HSE06 run on α-Al2O3 (R-3c), C on O's site next to C on O's site (remark: C_O–C_O(+8) may not be converged; the host may rearrange around C_O–C_O(+8); a level of C_O–C_O may be missing; shallow levels aren't counted) finished: highest stable charge state = 8 e
HSE06 run on ZnGaInO4 (P2/m), gallium–oxygen divacancy (v(Ga)–v(O)), an ordered alloy (remark: the host may rearrange around v_Ga–v_O(+2); a lower state of v_Ga–v_O(+2) may be missing; shallow levels aren't counted) finished: highest stable charge state = 2 e
HSE06 run on 4H-SiC (P6_3mc), carbon–oxygen defect pair (C(Si)–O(C)) (remark: shallow levels aren't counted) finished: highest stable charge state = 2 e, lowest stable charge state = 0 e
HSE06 run on B4 ZnO, silver–fluorine defect pair (Ag(Zn)–F(O)) (remark: shallow levels aren't counted) finished: highest stable charge state = 1 e, lowest stable charge state = 0 e